DFT results

Mn₄AsP₃ (Pm)
functional: r2SCAN
transport spin polarization (negative if minority spins dominate): 15 %
lowest plasma frequency ωp along any direction: 2.00 eV
ħω_p (largest principal component): 2.48 eV
ρλ product: 30.0 10⁻¹⁶ Ω m²
resistivity times electron mean free path along the axis where the product is smallest: 23.4 10⁻¹⁶ Ω m²
(ρλ)_max (worst axis): 35.5 10⁻¹⁶ Ω m²

NaZrS₂ (sodium zirconium sulfide) (P6₃/mmc)
functional: PBE
transport spin polarization (negative if minority spins dominate): 0.0 %

GaAsH₂Br₂ (C222₁)
functional: HSE06
calculated bandgap energy: 3.93 eV

K3OI (Pm-3m)
functional: r2SCAN+rVV10
density: 2.99 g/cm^3
energy above the lowest-energy combination of other phases: -4 meV/atom
crystal binding energy relative to isolated atoms: 2.85 eV per atom